When Ga3 Os1 (P42/mnm) is calculated with r2SCAN shifted to the HSE06 gap, the static refractive index n(0) is 3.73, the high-frequency dielectric constant is 13.9, the refractive index at 589 nm is 4.45, the birefringence Δn at long wavelengths is 0.161, the birefringence value (Δn) at λ = 589 nm is 0.560 and the direct absorption edge (α = 1 μm⁻¹) is 1.55 eV.